r2SCAN meta-GGA predicts that F(i) in hexagonal Os [P6_3/mmc] (most favorable position, F 4-fold coordinated by Os) has a F Bader charge of -0.67 e and a F Bader volume of 6.4 Å³.

r²SCAN on r²SCAN+rVV10 geometries gives an F atom (bonded to In of the surface) of reacted NF3 (split into N (on In and P), 2 × F (on P) and F (on In)) on bare InP(110) (coverage 0.68 per nm²) (remark: other products may be lower) a Q_Bader of F (ground state) of -0.74 e, a F Bader charge (core-hole state, incl. hole charge) of 0.00 e and an extra electrons in the adsorbate's Bader volumes with the core hole relative to the ground state (overestimate of charge transfer) of 0.25.

r²SCAN on r²SCAN+rVV10 geometries predicts that an F atom (in ClF, which has no bond to the surface; bonded to Cl) of reacted ClF3 (split into ClF2 (on La) and F (on La)) on La2O3(0001) (hexagonal, hydroxylated, 10.0 OH/nm²) (adsorption density 0.83 nm⁻²) (remark: one of several forms of this termination; the surface is metastable, as it has a lower form; other products may be lower; a little less sure, as it converged slowly) has a F Bader charge (core-hole state, incl. hole charge) of 0.08 e and an extra electrons in the adsorbate's Bader volumes with the core hole relative to the ground state (overestimate of charge transfer) of 0.19.

r²SCAN on r²SCAN+rVV10 geometries gives an F atom (bonded to Mo; accepting an H bond from O) of intact adsorbed MoF6 on HfO2(-111) (monoclinic, hydroxylated, 2.3 terminal OH + 2.3 bridging OH + 2.3 H2O per nm²) (adsorption density 0.76 nm⁻²) (remark: a bond of the surface opens; less sure, as electrons probably drifted into a level that the hole pulls down) a F Bader charge (core-hole state, incl. hole charge) of 0.04 e and an extra electrons in the adsorbate's Bader volumes with the core hole relative to the ground state (overestimate of charge transfer) of 0.40.